{"formula": "IrRh5Al6", "sg": "C2/m", "case": "Zn substituting for Al (next to 2 Ir and 6 Rh), 1 in 18", "xc": "PET-OMAD-S (machine-learned potential)", "substitution energy E_sub [eV]": 0.98}
{"formula": "TiV2Se6", "sg": "#12", "case": "ultrathin sheet, 1 layer", "xc": "HSE06+D3(BJ)", "remark": "doubtful: it includes the strain energy of another functional's geometry", "formation energy per atom [eV atom⁻¹]": -0.82}